First-principles data

wurtzite AlN alloyed with Zn and Sn at 12.5% and 12.5% of the cation sites, respectively, no applied stress, one quasirandom Al36Zn6Sn6N48 supercell, single-domain homogeneous reversal by way of the h-BN-type structure | LDA (remark: the same calculation in r2SCAN+rVV10 missed its lab check; real films switch at far lower fields) | Ec,int from the path's maximum slope, forward direction 27.9 MV/cm | intrinsic Ec from the steepest slope of the path (backward) 27.0 MV/cm